Task: estimate the r2SCAN result for the neutral v_Ag defect in orthorhombic AgCs₂SbTe₄ [Fddd, orthorhombic] (Ag-rich conditions).
Answer: formation energy 0.79 eV

Task: estimate the r2SCAN result for cubic lutetium oxyhydride [F4̄3m, cubic].
Answer: modulus of rigidity 85 GPa and tensile modulus 214 GPa

Q: What does r²SCAN+rVV10 give for orthorhombic Cu₁₀Ag₁₃Te₃I₂₁ [Pmm2, orthorhombic]?
A: The K0 is 27 GPa.

Q: What does a calculation of effective masses (r²SCAN on HSE06's structure, without spin-orbit coupling) give for trigonal zinc germanium nitride [P3m1, trigonal]?
A: The m*_DOS,e is 0.17 m₀, the hole density-of-states effective mass is 3.76 m₀, the direction-averaged hole mass is 0.73 m₀, the minimum energy separation to the next conduction band for states near the CBM is 3.73 eV, the electron effective mass in the lightest direction is 0.18 m₀ and the effective electron mass mn* in the direction of largest mass is 0.18 m₀.

Task: estimate the r²SCAN+rVV10 result for the (011) orthorhombic AcSCl surface [Pnma, orthorhombic].
Answer: γ_surf 0.50 J/m^2

Q: What does r2SCAN give for Mn2Ni2RhBi4 [P42/m]?
A: The cell volume per atom is 21.7 A^3/atom.

Task: estimate the r2SCAN result for tetragonal Rh₂LaSi₂ [I4/mmm, tetragonal].
Answer: ρ 7.55 g cm⁻³, formation energy with respect to competing phases -61 meV per atom, energy of cohesion 5.96 eV atom⁻¹ and Fermi-level density of states 0.50 per eV per atom

Task: estimate the r2SCAN result for LaLuTeO6 [P212121].
Answer: K0 136 GPa

Q: What does r2SCAN give for the (210) cubic AlNiLi₂ surface [F4̄3m, cubic] (non-spin-polarized)?
A: The γ_surf is 1.14 J/m^2.

Q: What does r2SCAN give for rhombohedral LaKO₂ [R3̄m, rhombohedral]?
A: The theoretical band gap Eg is 4.24 eV.

Q: What does r2SCAN give for orthorhombic CuAsTe [Pnma, orthorhombic]?
A: The modulus of rigidity is 23 GPa and the tensile modulus is 61 GPa.

Task: estimate the PET-MAD corrected by r²SCAN+rVV10, by classical dynamics result for triclinic AlAg₅Te₄ [P1, triclinic] (element: Ag, temperature: 600, vacancies: 0).
Answer: log₁₀ of the 600 K Ag self-diffusivity D* (defect-free lattice, may be an upper limit) -4.93 log₁₀ of cm²/s and log₁₀ σ_Ag (ionic, 600 K, perfect crystal, MD with DFT-corrected potential, value or upper limit) -0.04 S/cm